Compound, Symmetry, System, Functional, Remark, Result
LaYGaAl, "F-43m, No. 216", "neutral yttrium-site vacancy, 32-atom cell, from the pure elements", PBEsol, doubtful, formation enthalpy 2.44 eV
ordered Ga0.4Al0.3In0.3P0.4Sb0.6, "Cm, No. 8", -, r²SCAN, -, average distance between Al and its 4 nearest neighbours 2.563 Å; average distance between In and its 4 nearest neighbours 2.705 Å
FePd5, -, "thin film exposing the (010) face, about 11 Å thick", HSE03, -, electronic DOS in a window of about ±0.2 eV centered on the Fermi energy 0.509 states/eV per atom; spin polarization around the Fermi energy -66.41 %; max. atomic spin moment ms 3.832 μ_B
MgGeAs2, I-42d, "In substituting for Ge, 1 in 8", PBEsol+D3(BJ), -, computed largest eigenvalue gap in the neighborhood of the Fermi level 0.681 eV; computed HOMO-LUMO gap 0.000 eV
BaPtIn3, P4/nmm, "neutral In vacancy (next to 4 Pt), 30-atom cell, from the pure elements", r²SCAN, -, formation enthalpy 2.16 eV
Hf3ZrO, "Pm-3m, No. 221", -, r²SCAN, -, electronic DOS in a window of about ±0.4 eV centered on the Fermi energy 0.674 states/eV per atom
KC2N5H4O6, "P1, No. 1", -, SevenNet-l3i5+D3(BJ) (machine-learned potential), doubtful: it relaxed to a cell whose proportions differ from the given one's by over 8%; without LO-TO splitting, highest phonon wavenumber at q = 0 (without LO–TO splitting) 3665 cm-1
Sc3PdAg2, "P4/mmm, No. 123", "neutral palladium-site vacancy, 24-atom cell, from the pure elements", AM05, doubtful: it includes the strain energy of another functional's geometry, formation enthalpy 2.52 eV
AlB2-type ZrB2, -, "lanthanum dopant on a zirconium site, 1 in 8", LDA, doubtful: it includes the strain energy of another functional's geometry, substitution energy E_sub 4.23 eV
RuCo2CuAl4, "I4/mmm, No. 139", "(100)-oriented surface, 5.9 Å film", HSE06, -, magnetization M 0.32 μB per atom
CuInSiSe4, "C2, No. 5", -, r²SCAN, -, computed VBM–CBM gap 1.42 eV
TiAl5, C2/m, "(010) surface, 4.3 Å film", v2-sregTM, -, work function φ 4.20 eV
NiB, Cmcm, "Se substituting for B, 1 in 12", PET-MAD-S 1.6 (machine-learned potential), -, substitution energy E_sub 4.12 eV
TiNb2C2, "C2/c, No. 15", "phosphorus dopant on a carbon site, 1 in 12", rev-vdW-DF2, -, electronic DOS in a window of about ±0.4 eV centered on the Fermi energy 0.539 states/eV per atom
WAl, "P4/nmm, No. 129", "(101)-oriented surface, 11.3 Å film", PBEsol, -, work function φ 4.06 eV
Sc3SiSe2, "Immm, No. 71", "(001)-oriented surface, 11.5 Å film", HSE06, doubtful: it includes the strain energy of another functional's geometry, surface energy 0.80 J/m²
WMo2Cr, "P4mm, No. 99", -, r²SCAN+rVV10, -, electronic DOS in a window of about ±0.2 eV centered on the Fermi energy 0.515 states/eV per atom; average Fermi velocity 4.213 10⁵ m/s
MgAg3, "P63/mmc, No. 194", -, BEEF-vdW, doubtful: it includes the strain energy of another functional's geometry, formation energy -0.12 eV per atom
Nb4CrN5, "I4/m, No. 87", "(100)-oriented surface, 6.9 Å film", r²SCAN, -, magnetization M 0.35 μB per atom
Zr2CuZn6, -, "(0001) film, about 11 Å thick (on the ordered crystal's own axes)", WC, -, electronic DOS in a window of about ±0.2 eV centered on the Fermi energy 0.878 states/eV per atom
RbCuC2, "P42/mmc, No. 131", -, N12-SX, -, computed largest eigenvalue gap in the neighborhood of the Fermi level 3.013 eV; computed HOMO-LUMO gap 3.013 eV
Ca5Pt2, "C2/c, No. 15", "(001)-oriented surface, 7.5 Å film", SevenNet-l3i5 (machine-learned potential), -, surface energy 0.47 J/m²
Hf6NO, "R-3, No. 148", -, optB88-vdW, -, electronic DOS in a window of about ±0.4 eV centered on the Fermi energy 0.559 states/eV per atom
NbCoSi, P4/nmm, -, r²SCAN, -, formation energy -0.66 eV per atom